Within r2SCAN+rVV10 with PBEsol's Born charges and ε∞, Ca-doped Sr5Ti4O13 (Ruddlesden-Popper phase, 4 Sr replaced per 2 formula units) (most stable ordering found, relaxed to zero stress, space group C2221, a ≤ b in the undistorted Ruddlesden-Popper cell, single domain at 0 K, clamped lattice) (remark: this method missed its lab check) is found to have a permittivity between fields of ±1 MV/cm (along b) of 147, a polarization induced by 1 MV/cm (along b) of 12.92 μC/cm² and an energy density stored at 1 MV/cm (along b) of 5.17 J/cm³. Within RPBE at r2SCAN's lattice, beryllium at an interstitial site (Be(i)) in gallium nitride (GaN) (charge +2, C3v symmetry, local vibrational mode: the highest of 3, 2-fold degenerate) is found to have a harmonic wavenumber of 822 cm-1. Within r2SCAN + T-matrix, a carbon substitutional on aluminum (C(Al)) in aluminum nitride (AlN) (charge state -1, C relaxed off-center) (remark: not checked against measurements; the defect's scattering is probably a little low; a charged defect's resonance can depend on the cell's size) is found to have a lowest resonant phonon-scattering frequency (sharp or broad, from the scattering phase shifts) of 6.7 THz. Within harmonic transition-state theory on rev-vdW-DF2, the reaction Mo((CH3)3CN)2Cl2* → Mo((CH3)3CN)Cl2* + (CH3)3CN* on Mo(110) precovered with 5.7 CH3 per nm² (slab area 1.75 × 10⁻¹⁴ cm² per cell) (remark: this method missed its lab check on clean surfaces' barriers; a ligand has nearly left the adsorbed molecule; the barrier may be too high, as the path starts above the reactants' lowest state; may be too fast, as any rise to the separated fragments isn't counted) is found to have a log10 of the forward rate constant in s⁻¹ (200 °C) of 2.6, a log10 of the forward rate constant in s⁻¹ (300 °C) of 4.2 and a log10 of the forward rate constant in s⁻¹ (400 °C) of 5.3. Within r2SCAN+rVV10, a reconstruction of the clean β-phase Si3N4 (0001) face, decorated with 12.0 chlorine adatoms per nm² (periodic surface cell, 1.50 nm² in area) (remark: a rebuilt layer, which a real surface needn't reach) is found to have a shift of the vacuum level from the unmodified surface (against the potential deep in the slab) of 0.52 eV. Within harmonic transition-state theory on RPBE//rev-vdW-DF2, the reaction TaBr5* → TaBr4* + Br* on Al-terminated Al3Ta(110) precovered with 17.2 H per nm² (1.4 nm² cell) (remark: the saddle has no imaginary mode on a rigid slab; the surface itself rearranges; the layer rearranges into a higher form than its reference, and a lower one may exist; the search may have missed a lower arrangement of the layer; may include a further rebuilding of the surface; any barrier to entering the layer is left out; the saddle is mainly another motion than the bond's breaking; may be too fast, as any rise to the separated fragments isn't counted) is found to have a log10 of the reaction probability per collision from the gas (300 °C, if the layer doesn't block it) of -8.1. Within r2SCAN+rVV10, Zn on S's site in free-standing monolayer 2H-MoS2 is found to have a most stable charge with Fermi level in mid gap of 0.00 e. Within DD-PBE0 on HSE06 geometries, the gallium-hafnium pair (Ga(Al)–Hf(Al)) in α-Al2O3 (charge 0, spin 1/2, about C3 symmetry, nucleus: Al with 6 O at 1.84 to 1.99 Å, 3.37 Å from the atom with the most spin, mean of 3 alike) (remark: this charge is never the stable one) is found to have a quadrupole coupling eQVzz/h of ²⁷Al of -3.07 MHz and a net spin on the atom (in its Voronoi cell) of 0.001 electrons. Si2H6/Rh(111) precovered with hfac at a density of 1.3 nm⁻² (1.57 nm² cell, hfac: hexafluoroacetylacetonate) was studied in r2SCAN+rVV10//rev-vdW-DF2 (remark: the same calculation in rev-vdW-DF2 missed its lab check on clean surfaces; it may split as it lands; the slab's lower magnetic state isn't used), where its adsorption energy (negative if bound) equals -0.26 eV. Ag on Ga's site in zinc-blende GaAs in F-43m (charge -1, spin 1/2, about C1 symmetry, nucleus: As with 4 Ga at 2.45 to 2.47 Å, 3.95 Å from the atom with the most spin) was studied in HSE06 (remark: sensitive to the k-mesh; the isotropic part lacks core polarization; in a test radical the isotropic part was over 25% off the all-electron value), where its isotropic ⁷⁵As hyperfine coupling a equals 20.9 MHz and its axial ⁷⁵As hyperfine coupling b (A∥ = a + 2b) equals 15.5 MHz. the splitting of surface-bound CHOH into surface-bound HCO and one hydrogen adatom on the silicon/titanium-terminated (131) face of C54 TiSi2 (a-axis shortest, c-axis longest) was studied in r2SCAN+rVV10//rev-vdW-DF2 (remark: not checked against measurements), where its reaction energy (each species adsorbed separately) equals -0.75 eV. A Zn atom (bonded to 5 O; to 4 O without the defect; 2.19 Å from the defect) at an O vacancy (charge +2; the missing O was bonded to 1 In and 2 Zn; nearest metals Zn at 2.2 Å, In at 2.2 Å, Zn at 2.2 Å, Zn at 2.5 Å and Zn at 2.8 Å) in amorphous In-Zn oxide (In:Zn = 1:3) was studied in HSE06 on r2SCAN geometries (remark: such values missed their lab check; a learned potential made the glass), where its quadrupole coupling C_Q of ⁶⁷Zn equals 28.1 MHz. Within transition-state theory with Eckart tunneling on PBE0-D3(BJ)//ωB97X-D3(BJ), the gas-phase protolysis Ta(CH3O)2I3 + CH3OH → Ta(CH3O)3I2 + HI (remark: the same calculation in ωB97M-V missed its lab check on rates; overstated, as the saddle lies below the reactants) is found to have a log10 of the rate constant in cm³ molecule⁻¹ s⁻¹ (100 °C, high-pressure limit) of -15.1, a log10 of the rate constant in cm³ molecule⁻¹ s⁻¹ (200 °C, high-pressure limit) of -15.0, a log10 of the rate constant in cm³ molecule⁻¹ s⁻¹ (300 °C, high-pressure limit) of -15.0 and a log10 of the rate constant in cm³ molecule⁻¹ s⁻¹ (400 °C, high-pressure limit) of -14.9. Within r2SCAN+rVV10, the reaction GaCl3(PEt3)* + PEt3(g) → GaCl3(PEt3)2* at a top Ga atom (originally bonded to 3 O) on clean (010)-oriented β-Ga2O3 slab (periodic surface cell, 1.37 nm² in area) (remark: not checked against measurements; a state may be metastable; crowded by its periodic images; the surface is metastable, as it has a lower form) is found to have a reaction energy of the ligand's uptake of -0.47 eV. The aluminum-potassium pair (Al(Si)–K(i)) in α-quartz SiO2 in P3221, no. 154 (charge 0, atom: K with 8 O at 2.38 to 3.01 Å, 1 Al at 2.94 Å and 1 Si at 2.97 Å, part of the defect) was studied in PBEsol ΔSCF on r2SCAN geometries (remark: such values missed their lab check, which had only other elements), where its core-level K 2p binding-energy shift (relative to interstitial K at charge +1) equals -1.05 eV. An O atom (neighbours Ga at 1.83 Å (which has 4 O), Ga at 1.89 Å (5 O), Ga at 1.93 Å (3 O); 3.0 Å from the defect) at an O vacancy (charge 0; the missing O was bonded to 3 Ga; nearest metals Ga at 1.5 Å, Ga at 1.6 Å, Ga at 2.3 Å, Ga at 3.4 Å and Ga at 3.4 Å) in amorphous Ga-Zn-O with Ga:Zn = 5:1 (broadened by 1 eV, energy scale aligned to the experimental peak of ZnO) was studied in r2SCAN with a full core hole (remark: such values missed their lab check; a learned potential made the glass), where its onset of the O K-edge absorption (where the cross-section reaches 0.25 Mb) equals 532.97 eV, its centroid of the O K-edge absorption (over 528 to 548 eV) equals 539.01 eV, its peak energy of the O K-edge absorption (1st of 3 peaks) equals 534.9 eV, its peak energy of the O K-edge absorption (2nd of 3 peaks) equals 539.8 eV and its peak energy of the O K-edge absorption (3rd of 3 peaks) equals 546.7 eV. The tin-lithium pair (Sn(Hf)–Li(i)) in m-HfO2 (charge +1, atom: Sn with 7 O at 2.05 to 2.53 Å and 1 Li at 2.41 Å, part of the defect) was studied in PBEsol ΔSCF on r2SCAN geometries (remark: such values missed their lab check, which had only other elements), where its core-level Sn 3d binding-energy shift (relative to Sn on Hf's site at charge 0) equals 0.24 eV. Within PW6B95-D3(BJ)//ωB97X-D3(BJ), the product complex of the gas-phase protolysis RhCp(CO)2 + CH3SH → Rh(CH3S)(CO)2 + CpH (S = 0) (remark: not checked against measurements) is found to have an enthalpy at 298 K relative to the separated reactants of 21.7 kJ/mol. Random substitution of nitrogen by sulfur in titanium nitride (TiN) in Fm-3m, no. 225 (c = 2.9/100 per lattice site, or 6% relative to N sites only) was studied in PBEsol, where its typical distance from S to the nearest S equals 4.59 Å, its typical distance from S to the nearest N equals 2.97 Å, its typical distance from S to the nearest Ti equals 2.32 Å, its typical distance from N to the nearest N equals 2.96 Å, its typical distance from N to the nearest Ti equals 2.11 Å and its typical distance from Ti to the nearest Ti equals 2.87 Å. the pre-reaction complex of the gas-phase ligand exchange Sc(CH3)Br2 + Al(CH3)3 → Sc(CH3)2Br + Al(CH3)2Br (S = 0) was studied in ωB97X-D3(BJ), where its Sc-Br distance (bond that the reaction breaks) equals 2.44 Å, its Sc-Br Mayer bond order (bond that the reaction breaks) equals 1.09, its Al-C distance (bond that the reaction breaks) equals 2.12 Å, its Al-C Mayer bond order (bond that the reaction breaks) equals 0.55, its Sc-C distance (bond that the reaction forms) equals 2.22 Å and its Sc-C Mayer bond order (bond that the reaction forms) equals 0.68. Within DD-r2SCAN, hydrogen at an interstitial site (H(i)) in c-BAs (M_tot = 1 μ_B at q = 0, M_tot = 0 μ_B at q = -1, metastable state at q = 0) (remark: such values missed their lab check) is found to have a vertical emission energy if radiative (electron capture at charge 0) of 0.75 eV, a vertical photoionization energy (electron release from charge -1) of 1.43 eV, a vertical emission energy if radiative (hole capture at charge -1) of 0.45 eV and a vertical photoionization energy (hole release from charge 0) of 1.13 eV. The band of the Ga-O stretch of O bonded to Ga and Si (mixed with the Si-O stretch of O bonded to Ga and Si; one mode per cell) at the reacting site before the step O-SiH3* + H2O → O-SiH2(OH)* + H2 (earlier: SiH3(NiPr2) binds at O-H and loses NiPr2 as HNiPr2) on amorphous InGaZnO4 with 6.9 OH per nm² (1.2 nm² cell) was studied in PBEsol (remark: not checked against measurements; one small patch, and a learned potential made the glass; rough, from few k-points), where its infrared intensity (per cell, summed over both in-plane directions) equals 44 km/mol. Within r2SCAN on HSE06 geometries, the nitrogen-nitrogen pair (N(O)–N(O)) in hafnium zirconium oxide (HfZrO4) in Pc, no. 7 (polar orthorhombic phase, Hf and Zr in alternate (001) planes, charge +1, spin 1/2, on the O site with 1 Hf and 2 Zr at a mean 2.11 Å and the O site with 1 Hf and 2 Zr at a mean 2.11 Å, about C1 symmetry, nucleus: O with 2 Hf at 2.13 to 2.25 Å and 2 Zr at 2.13 to 2.26 Å, 3.13 Å from the atom with the most spin) is found to have a quadrupole coupling eQVzz/h of ¹⁷O of -0.88 MHz and a net spin on the atom (in its Voronoi cell) of 0.008 electrons. A selenium substitutional on nitrogen (Se(N)) in Si2CN4 in Aea2, no. 41 (Wyckoff 8b site, 1-fold coordinated by C, mean neighbour distance 1.21 Å) was studied in r2SCAN, where its unpaired electrons (charge +1) equals 0.0, its unpaired electrons (charge 0) equals 1, its unpaired electrons (charge -1) equals 0.0 and its local moment on the Se atom (charge 0, in its PAW sphere) equals 0.17 μB. Within r2SCAN, Mg on Si's site next to Si on C's site in 4H-SiC in P63mc (on the quasi-cubic site of C and the quasi-cubic site of Si, net spin 1 μB at charge -1 and 0 μB at charge -2) (remark: the pair isn't bound at some charges; such barriers missed their lab check, and real ones can be far lower) is found to have a classical capture barrier from the configuration-coordinate curves (electron capture at charge -1) of 0.07 eV, a Marcus capture barrier (electron capture at charge -1) of 0.07 eV and a Marcus capture barrier (hole capture at charge -2) of 2.43 eV. Within HSE06, a scandium substitutional on tin (Sc(Sn)) in rutile SnO2 (overall spin moment 2 μB when the defect charge is +1, 1 μB when it is 0) (remark: from an extrapolated curve; such values missed their lab check) is found to have a relaxation energy (charge +1, from the geometry of charge 0) of 1.12 eV and a Huang Rhys factor (charge +1, from the geometry of charge 0) of 35. Within r2SCAN on r2SCAN+rVV10 geometries, a C atom (in C7H9Ru; bonded to 3 C and Ru) of the adsorbed product of the step Ru(EtCp)2 → Ru(EtCp)* + EtCp* on bare Ru(0001) (coverage 0.99 per nm²) (remark: the product may have lower forms) is found to have a Bader charge of C (ground state) of -0.08 e, a Bader charge of C (with the core hole, counting its charge) of -1.19 e and an adsorbate's gain of Bader electrons with the core hole (which overstates the charge transfer) of 0.87. Cr on Ga's site in zinc-blende GaP in F-43m (charge 0, spin 3/2, about C3v symmetry, nucleus: Cr with 4 P at 2.36 to 2.38 Å, part of the defect and with the most spin) was studied in PBEsol on HSE06 geometries, where its net spin on the atom (in its Voronoi cell) equals 2.986 electrons. V_O with 2 N substituted for 2 adjacent O near the amorphous SiO2/amorphous InGaZnO4 interface (model 2) (within non-crystalline InGaZnO4, 2.3 Å from interface no. 1) was studied in TASK (remark: one site in one model; the glass itself may hold the carrier; involves a charge at which two N have bonded as N2 or its anion; the defect moves or rebonds away from this site; includes a wider rearrangement of the stack; an unsure charge correction; its depth differs with its charge; the same calculation in HSE06 missed its lab check), where its transition level above valence band of amorphous InGaZnO4 (+5/0) equals 1.62 eV. Within HISS, H_i close to the Ge(001)–GeO2 boundary (0.3 Å deep in the amorphous GeO2 measured from interface #1, number of bonds: 1 to O for charge +1 e, 1 to Ge for charge -1 e) (remark: one site in one model; includes a wider rearrangement of the stack; the same calculation in HSE06 missed its lab check) is found to have a transition level above valence band of Ge (+1/-1) of 0.76 eV. the reaction HCl* → Cl* + H* on Al-terminated RuAl(100) precovered with 5.6 Cl per nm² (slab area 1.07 × 10⁻¹⁴ cm² per cell) was studied in RPBE//rev-vdW-DF2 (remark: not checked against measurements; an adsorbed state may be short-lived; the search may have missed a lower arrangement of the layer), where its reaction energy (each species adsorbed separately) equals -0.93 eV. A Zn atom (bonded to 4 O; 3.99 Å from the defect) at an O vacancy (charge 0; the missing O was bonded to 4 In; nearest metals In at 1.4 Å, In at 2.0 Å, In at 2.4 Å, In at 2.8 Å and Zn at 3.7 Å) in amorphous In-Zn-O with In:Zn = 2:1 was studied in LAK on r2SCAN geometries (remark: such values missed their lab check; a learned potential made the glass), where its quadrupole coupling C_Q of ⁶⁷Zn equals -22.3 MHz.